Formula & Symmetry & Case & Method & Remark & Magnetic moment [μB/atom] \\
\hline
Fe2PdAl2B2 & Cmmm, No. 65 & - & r2SCAN & - & 0.44 \\
NpBr3 (neptunium tribromide) & P63/m, No. 176 & - & HISS & - & 1.00 \\
FeF2 (iron(II) fluoride) & - & (001)-oriented slab, around 10 Å in thickness & LDA & not the ground state & 1.33 \\
CoC4N2H4Cl2 & Cmmm, No. 65 & 2D sheet, 1 monolayer & rVV10 & - & 0.08 \\
TiMnFeCo & F-43m, No. 216 & (110) face, 4.0 Å slab & PBEsol & doubtful & 0.60 \\
CoCr2Se4 & C2/m, No. 12 & - & r2SCAN & - & 1.02 \\
HoCuAs2 & P4/nmm & - & PBEsol & - & 0.93 \\
VOF (vanadium(III) oxyfluoride) & P41212, No. 92 & (001) face, 6.1 Å slab & WC & - & 0.67 \\
CoNi2Cu & I4/mmm, No. 139 & (100) face, 7.0 Å slab & PBEsol & - & 0.76 \\
GdPdSb & - & (10-10) film, about 8 Å thick & PBEsol & - & 2.34 \\
Nb4CrN5 & I4/m, No. 87 & - & v2-sregTM & - & 0.26 \\
PdCrO4 & Cmmm, No. 65 & (100) face, 9.4 Å slab & TM & - & 0.21 \\
SrLaCoH6 & F-43m & (110) surface, 7.7 Å film & HSE06 & doubtful & 0.22 \\
Pt4NiCo5 & Cmmm, No. 65 & - & PBEsol & - & 1.12 \\
Y2Ni2Se & R-3m & (10-11) surface, 13.4 Å film & r2SCAN & - & 0.08 \\
Fe6Co5Ni & P-3m1 & - & PBEsol+SOC & - & 2.13 \\
CsMoO3 & P21/m & (110) surface, 8.0 Å film & BLYP & - & 0.20 \\
NaBa2RuO6 & Fm-3m, No. 225 & (110) face, 5.8 Å slab & HISS & - & 0.10 \\
Pt3Ni & - & (100)-oriented slab, ~8 Å thick, outermost Ni replaced by Co & WC & - & 0.50 \\
hcp Co & P63/mmc & (0001) surface, 9.9 Å film & r2SCAN & - & 1.82 \\
MnNiCu2 & I-4m2, No. 119 & - & PBEsol & - & 0.99 \\
MnFeCo3Ni3 & C2/m, No. 12 & - & HSE06 & - & 1.86 \\
LaMnSbO6 & P312, No. 149 & (11-20) face, 10.2 Å slab & r2SCAN & - & 0.33 \\
YMnGe & - & (001)-oriented slab, roughly 14 angstroms thick, using the ordered phase's crystallographic axes & r2SCAN & - & 1.04 \\